Simulation summary

Formula, Space group, Case, Method, ΔH_f [eV atom⁻¹]
triclinic Bi6 La1 O36 Y17, "P1, no. 1", -, r2SCANh, -3.14
KMg2Au3, Cmcm, -, DFT (r2SCAN), -0.45
monoclinic Al1 Li1 Mg1 Se3, "Cm, no. 8", -, DFT (r2SCAN), -1.31
Ca2RuO4, Pbca, -, hybrid DFT (HSE06), -2.23
rhombohedral Bi1 Gd1 S3, "R3c, no. 161", -, DFT (r2SCAN), -1.35
tetragonal Ag16 Al7 Cd1 Ga8 Te32, "I4̄, no. 82", -, r2SCAN+rVV10, -0.33
KSbO3-type La₃Ir₃O₁₁, -, -, DFT (r2SCAN), -2.21
monoclinic Bi7 O32 Sb8 Sc1, "C2, no. 5", -, DFT (r2SCAN), -1.61
Ag2Bi4Te7, R-3m, -, r2SCAN+rVV10, -0.19
triclinic Ag8 B1 Ga7 S8 Se8, "P1, no. 1", -, r2SCANh, -0.57
trigonal Al16 In8 N23, "P3m1, no. 156", non-spin-polarized, DFT (r2SCAN), -0.98
rhombohedral Ag6 Pd1, "R3̄m, no. 166", -, DFT (r2SCAN), -0.01
rhombohedral Ga1 Se1 Si1, "R3̄m, no. 166", -, DFT (PBEsol), -0.36
La2IrO6, P21/c, -, DFT (r2SCAN), -2.48
PbCu2S2, Pnma, -, r2SCAN+rVV10, -0.37
monoclinic Cu16 In7 O32 V1, "C2, no. 5", -, r2SCAN+U, -1.15